DFT results

TiMoCu [F-43m, no. 216] / LAK / density of states within about 0.2 eV of the Fermi energy: 0.182 states/eV per atom / ⟨v<sub>F</sub>⟩: 3.149 10⁵ m/s / DOS spin polarization near E<sub>F</sub>: 6.73 % / largest atomic spin magnetic moment: 1.699 μ_B
FeCoMnNi [Pmmm, no. 47], +2% axial strain in the [100] direction / revTPSS / density of states within about 0.2 eV of the Fermi energy: 1.260 states/eV per atom / ⟨v<sub>F</sub>⟩: 2.715 10⁵ m/s / DOS spin polarization near E<sub>F</sub>: 29.60 % / largest atomic spin magnetic moment: 1.879 μ_B
ZrSi<sub>2</sub> (zirconium disilicide) [I4/mmm, no. 139] / PBE / density of states within about 0.2 eV of the Fermi energy: 0.806 states/eV per atom / ⟨v<sub>F</sub>⟩: 4.572 10⁵ m/s / E − E(Cmcm): 272.4 meV per atom
NaMoO<sub>2</sub> [R-3m, no. 166], (11-20) biaxial strain, ε = +1.5% / r²SCAN / density of states within about 0.2 eV of the Fermi energy: 0.261 states/eV per atom / ⟨v<sub>F</sub>⟩: 6.413 10⁵ m/s
TiSiCSn [Pmm2, no. 25] / vdW-DF-cx / density of states within about 0.2 eV of the Fermi energy: 0.755 states/eV per atom / ⟨v<sub>F</sub>⟩: 2.431 10⁵ m/s / DOS spin polarization near E<sub>F</sub>: 5.63 % / largest atomic spin magnetic moment: 0.872 μ_B
HfTiSi<sub>2</sub> [P2<sub>1</sub>/m, no. 11] / PBEsol / density of states within about 0.2 eV of the Fermi energy: 0.272 states/eV per atom
CdO (cadmium(II) oxide) [P4/nmm, no. 129] / PBEsol (remark: doubtful) / density of states within about 0.2 eV of the Fermi energy: 0.131 states/eV per atom
CuGaO<sub>2</sub> (copper(I) gallium oxide) [P3m1, no. 156] / PBE / density of states within about 0.2 eV of the Fermi energy: 0.414 states/eV per atom / ⟨v<sub>F</sub>⟩: 1.437 10⁵ m/s / DOS spin polarization near E<sub>F</sub>: -26.48 % / largest atomic spin magnetic moment: 0.143 μ_B
RuCoNiSi<sub>6</sub> [Imm2, no. 44] / r²SCAN / density of states within about 0.2 eV of the Fermi energy: 0.342 states/eV per atom
Co<sub>2</sub>SiGe [P4/mmm, no. 123], +2% uniaxial deformation along [110], cell otherwise fixed / vdW-DF2 / density of states within about 0.2 eV of the Fermi energy: 0.725 states/eV per atom / ⟨v<sub>F</sub>⟩: 3.117 10⁵ m/s / DOS spin polarization near E<sub>F</sub>: -49.24 % / largest atomic spin magnetic moment: 0.669 μ_B
NiSe (nickel(II) selenide), nanosheet, under an in-plane biaxial strain of +1% / PBE / density of states within about 0.2 eV of the Fermi energy: 1.219 states/eV per atom
W<sub>2</sub>Rh<sub>2</sub>C [R-3m, no. 166], (0001) biaxial strain, ε = -2.25% / PBEsol / density of states within about 0.2 eV of the Fermi energy: 0.677 states/eV per atom / elastic strain energy: 22.02 meV per atom / mean in-plane stress (negative in compression): -13.24 GPa